Simulation summary

When the Mg-Pt-Au compound MgPt5Au2 in I4/mmm is calculated with r2SCAN, the volume is 16 Å³/atom.

When TaCoRu in P63/mmc is calculated with r2SCAN, the volume is 14 Å³/atom.